First-principles data

compound & symmetry & case & theory & fraction of the ballistic conductance carried by layer 18 from the top (Al) [%] \\
\hline
CuAl$_{2}$ & I4/mcm & suspended (101)-oriented film, 1.12 nm in thickness,, 18 atomic layers thick, terminated on each side by Al 0.34 Å above the next Cu plane before relaxation, ordered top-side O adsorption at 4.3×10¹⁴ atoms/cm², [1-1-1] transport at 300 K, resolved by projection onto atom-centered spheres & r2SCAN & 4.1 \\